Computed values

formula, symmetry, method, result
Cu2HgSiS4, "Pmn2_1, orthorhombic", r2SCAN, 1D u_rms(Cu) at 0 K 0.053 Å; 1D u_rms(Hg) at 0 K 0.043 Å; 1D u_rms(Si) at 0 K 0.048 Å; 1D u_rms(S) at 0 K 0.050 Å
Ni15Ti4O24, "P-3m1, trigonal", r²SCAN+U, 1D u_rms(Ni) at 0 K 0.038 Å; 1D u_rms(Ti) at 0 K 0.037 Å; 1D u_rms(O) at 0 K 0.053 Å